Computed values

We ran r²SCAN on BaMgAg2Zn [Imm2, No. 44] and found that its imaginary part of the interband dielectric function at 3 eV is 5.9 and its imaginary part of the interband dielectric function at 5 eV is 4.0.

We ran r²SCAN on AgSeS [P2/m, No. 10] and found that its imaginary part of the interband dielectric function at 0.5 eV is 14, its imaginary part of the interband dielectric function at 0.75 eV is 13, its imaginary part of the interband dielectric function at 1 eV is 6.2, its imaginary part of the interband dielectric function at 1.25 eV is 3.0, its imaginary part of the interband dielectric function at 1.5 eV is 1.9 and its imaginary part of the interband dielectric function at 2 eV is 1.4.

When SrPdZn3 [Cmcm, No. 63] is calculated with r²SCAN, the imaginary part of the interband dielectric function at 0.5 eV is 85, the imaginary part of the interband dielectric function at 0.75 eV is 50, the imaginary part of the interband dielectric function at 1 eV is 36, the imaginary part of the interband dielectric function at 1.25 eV is 32, the imaginary part of the interband dielectric function at 1.5 eV is 27 and the imaginary part of the interband dielectric function at 2 eV is 13.

When TiNbRu2 [P4/mmm, No. 123] is calculated with r²SCAN, the imaginary part of the interband dielectric function at 3 eV is 30 and the imaginary part of the interband dielectric function at 5 eV is 17.

We ran r²SCAN on Sr2ScPt4Sn3 [P-4m2] and found that its imaginary part of the interband dielectric function at 0.5 eV is 68, its imaginary part of the interband dielectric function at 0.75 eV is 53, its imaginary part of the interband dielectric function at 1 eV is 35, its imaginary part of the interband dielectric function at 1.25 eV is 21, its imaginary part of the interband dielectric function at 1.5 eV is 18 and its imaginary part of the interband dielectric function at 2 eV is 7.9.

When YNi2Ga2 [I4/mmm] is calculated with r²SCAN, the imaginary part of the interband dielectric function at 3 eV is 9.1 and the imaginary part of the interband dielectric function at 5 eV is 9.0.

We ran r²SCAN on Ag2Zn5Ga4 [C2/m, No. 12] and found that its imaginary part of the interband dielectric function at 0.5 eV is 155, its imaginary part of the interband dielectric function at 0.75 eV is 119, its imaginary part of the interband dielectric function at 1 eV is 73, its imaginary part of the interband dielectric function at 1.25 eV is 62, its imaginary part of the interband dielectric function at 1.5 eV is 47 and its imaginary part of the interband dielectric function at 2 eV is 26.

We ran r²SCAN on Fe4CoSi [P4/mmm] and found that its imaginary part of the interband dielectric function at 3 eV is 17 and its imaginary part of the interband dielectric function at 5 eV is 6.3.

When Sr2Cu4Ge3Si [P-4m2, No. 115] is calculated with r²SCAN, the imaginary part of the interband dielectric function at 0.5 eV is 48, the imaginary part of the interband dielectric function at 0.75 eV is 29, the imaginary part of the interband dielectric function at 1 eV is 19, the imaginary part of the interband dielectric function at 1.25 eV is 21, the imaginary part of the interband dielectric function at 1.5 eV is 16 and the imaginary part of the interband dielectric function at 2 eV is 7.9.

We ran r2SCAN+U on BaCu3Rh4O12 [Im-3] and found that its imaginary part of the interband dielectric function at 0.5 eV is 24, its imaginary part of the interband dielectric function at 0.75 eV is 8.9, its imaginary part of the interband dielectric function at 1 eV is 4.1, its imaginary part of the interband dielectric function at 1.25 eV is 2.1, its imaginary part of the interband dielectric function at 1.5 eV is 2.5 and its imaginary part of the interband dielectric function at 2 eV is 7.0.

We ran r²SCAN on Cu4SiP10 [R3m, No. 160] and found that its imaginary part of the interband dielectric function at 3 eV is 15 and its imaginary part of the interband dielectric function at 5 eV is 14.

When Pd7AgP2 [I4/mmm, No. 139] is calculated with r²SCAN, the imaginary part of the interband dielectric function at 0.5 eV is 85, the imaginary part of the interband dielectric function at 0.75 eV is 45, the imaginary part of the interband dielectric function at 1 eV is 36, the imaginary part of the interband dielectric function at 1.25 eV is 32, the imaginary part of the interband dielectric function at 1.5 eV is 19 and the imaginary part of the interband dielectric function at 2 eV is 15.

When Ni2CoAl [F-43m, No. 216] is calculated with r²SCAN, the imaginary part of the interband dielectric function at 0.5 eV is 15, the imaginary part of the interband dielectric function at 0.75 eV is 8.4, the imaginary part of the interband dielectric function at 1 eV is 16, the imaginary part of the interband dielectric function at 1.25 eV is 17, the imaginary part of the interband dielectric function at 1.5 eV is 21 and the imaginary part of the interband dielectric function at 2 eV is 14.

When BaAg2Ga5 [Immm] is calculated with r²SCAN, the imaginary part of the interband dielectric function at 0.5 eV is 77, the imaginary part of the interband dielectric function at 0.75 eV is 52, the imaginary part of the interband dielectric function at 1 eV is 44, the imaginary part of the interband dielectric function at 1.25 eV is 45, the imaginary part of the interband dielectric function at 1.5 eV is 31 and the imaginary part of the interband dielectric function at 2 eV is 23.

When La6GeSb2S3 [C2/m, No. 12] is calculated with r2SCAN+rVV10, the imaginary part of the interband dielectric function at 3 eV is 7.8 and the imaginary part of the interband dielectric function at 5 eV is 7.1.

When Y2Cu2Sn [P4/mbm] is calculated with r²SCAN, the imaginary part of the interband dielectric function at 3 eV is 14 and the imaginary part of the interband dielectric function at 5 eV is 6.4.

When Nb6VGa [Pm-3, No. 200] is calculated with r²SCAN, the imaginary part of the interband dielectric function at 3 eV is 17 and the imaginary part of the interband dielectric function at 5 eV is 11.

When Mg2Pd8Zn [P4/mmm, No. 123] is calculated with r²SCAN, the imaginary part of the interband dielectric function at 3 eV is 10 and the imaginary part of the interband dielectric function at 5 eV is 5.2.

We ran r²SCAN on TiNiRhSn [F-43m] and found that its imaginary part of the interband dielectric function at 3 eV is 24 and its imaginary part of the interband dielectric function at 5 eV is 9.6.

We ran r²SCAN on LaSc4Zn5 [P4/mmm, No. 123] and found that its imaginary part of the interband dielectric function at 3 eV is 10 and its imaginary part of the interband dielectric function at 5 eV is 7.3.

When SrYB12 [P4/mmm] is calculated with r²SCAN, the imaginary part of the interband dielectric function at 3 eV is 4.8 and the imaginary part of the interband dielectric function at 5 eV is 8.7.

When MoNiPt2 [I4/mmm] is calculated with r²SCAN, the imaginary part of the interband dielectric function at 3 eV is 28 and the imaginary part of the interband dielectric function at 5 eV is 7.9.

When Sc5MgAs6 [C2/m, No. 12] is calculated with r²SCAN, the imaginary part of the interband dielectric function at 3 eV is 13 and the imaginary part of the interband dielectric function at 5 eV is 8.1.

We ran r²SCAN on ScNi2Zn4 [I4/mmm, No. 139] and found that its imaginary part of the interband dielectric function at 0.5 eV is 56, its imaginary part of the interband dielectric function at 0.75 eV is 45, its imaginary part of the interband dielectric function at 1 eV is 33, its imaginary part of the interband dielectric function at 1.25 eV is 26, its imaginary part of the interband dielectric function at 1.5 eV is 21 and its imaginary part of the interband dielectric function at 2 eV is 16.

When DyZn3 [Pnma, No. 62] is calculated with r²SCAN, the imaginary part of the interband dielectric function at 0.5 eV is 60, the imaginary part of the interband dielectric function at 0.75 eV is 43, the imaginary part of the interband dielectric function at 1 eV is 40, the imaginary part of the interband dielectric function at 1.25 eV is 32, the imaginary part of the interband dielectric function at 1.5 eV is 28 and the imaginary part of the interband dielectric function at 2 eV is 20.

We ran r²SCAN on La3Ni2Si7 [Cmmm, No. 65] and found that its imaginary part of the interband dielectric function at 0.5 eV is 59, its imaginary part of the interband dielectric function at 0.75 eV is 40, its imaginary part of the interband dielectric function at 1 eV is 34, its imaginary part of the interband dielectric function at 1.25 eV is 35, its imaginary part of the interband dielectric function at 1.5 eV is 32 and its imaginary part of the interband dielectric function at 2 eV is 23.

When YZnAl [P-6m2, No. 187] is calculated with r²SCAN, the imaginary part of the interband dielectric function at 0.5 eV is 20, the imaginary part of the interband dielectric function at 0.75 eV is 22, the imaginary part of the interband dielectric function at 1 eV is 17, the imaginary part of the interband dielectric function at 1.25 eV is 26, the imaginary part of the interband dielectric function at 1.5 eV is 23 and the imaginary part of the interband dielectric function at 2 eV is 12.

We ran r²SCAN on SrAu3Zn2 [P6/mmm] and found that its imaginary part of the interband dielectric function at 0.5 eV is 36, its imaginary part of the interband dielectric function at 0.75 eV is 64, its imaginary part of the interband dielectric function at 1 eV is 40, its imaginary part of the interband dielectric function at 1.25 eV is 19, its imaginary part of the interband dielectric function at 1.5 eV is 10 and its imaginary part of the interband dielectric function at 2 eV is 6.0.

When ScMgRuCu [F-43m] is calculated with r²SCAN, the imaginary part of the interband dielectric function at 3 eV is 12 and the imaginary part of the interband dielectric function at 5 eV is 7.9.

When CrFeRh2 [Pmmm, No. 47] is calculated with r²SCAN, the imaginary part of the interband dielectric function at 0.5 eV is 77, the imaginary part of the interband dielectric function at 0.75 eV is 74, the imaginary part of the interband dielectric function at 1 eV is 61, the imaginary part of the interband dielectric function at 1.25 eV is 57, the imaginary part of the interband dielectric function at 1.5 eV is 55 and the imaginary part of the interband dielectric function at 2 eV is 36.

We ran r²SCAN on VCrMnAl [F-43m, No. 216] and found that its imaginary part of the interband dielectric function at 0.5 eV is 43, its imaginary part of the interband dielectric function at 0.75 eV is 25, its imaginary part of the interband dielectric function at 1 eV is 31, its imaginary part of the interband dielectric function at 1.25 eV is 36, its imaginary part of the interband dielectric function at 1.5 eV is 30 and its imaginary part of the interband dielectric function at 2 eV is 18.

When Li2RhGe2 [R-3m, No. 166] is calculated with r²SCAN, the imaginary part of the interband dielectric function at 3 eV is 10 and the imaginary part of the interband dielectric function at 5 eV is 10.